monoclinic In8Bi2AsP3 in Pm, #6 was studied in HSE06 hybrid DFT, where its density of states within about 0.4 eV of the Fermi energy equals 0.305 states/eV per atom.
MnFeRhGe in F-43m (-2.4% biaxial strain in the (111) plane, other dimensions held) was studied in HISS (remark: doubtful: the run may have ended in a false, metastable or unconverged electronic or spin state), where its net magnetization equals 1.34 μ_B/atom.
Within DFT (PBEsol), tetragonal MgCdS2 in P4/mmm, #123 (in the MgCdSe2 lattice) is found to have a modulus of rigidity (Hill average) of 27.19 GPa, a VRH Young's modulus of 67.14 GPa, an elastic stiffness constant C11 of 85.78 GPa, an elastic stiffness constant C12 of 9.97 GPa, an elastic stiffness constant C13 of 30.84 GPa and an elastic stiffness constant C33 of 64.73 GPa.
orthorhombic GeSnC in Ima2, #46 (at a pressure of 9 GPa) was studied in WC, where its atomic volume equals 16.5 Å³/atom.
Within r2SCAN meta-GGA, trigonal Sr3MgFe2O9 in P-3m1, #164 (-1.5% (0001) biaxial strain) is found to have a unit-cell edge length a of 5.336 angstrom, a c-axis lattice parameter of 6.724 angstrom, a density of 5.438 g/cc, an average nearest-neighbour interatomic distance of 2.004 angstrom, a shortest Fe–X distance (X in the first shell) of 1.784 angstrom and a distance from iron to the furthest atom in its first coordination sphere of 1.925 angstrom.
Sn5STe4 in Imm2 was studied in PET-MAD-S 1.6 (machine-learned potential), where its atomic volume equals 31.6 Å³/atom.
tetragonal FeCuGa2 in P4/mmm, #123 ([001] axis strained uniaxially by +1.2%) was studied in DFT-LDA (remark: doubtful: it relaxed to a cell whose proportions differ from the given one's by over 8%), where its net magnetization equals 0.00 μ_B/atom.
monoclinic PbLaAgSe3 in P2_1/m, #11 (in the BaLaAgSe3 lattice) was studied in HSE06 hybrid DFT, where its computed min. direct gap equals 1.779 eV and its median energy of optical transitions equals 4.468 eV.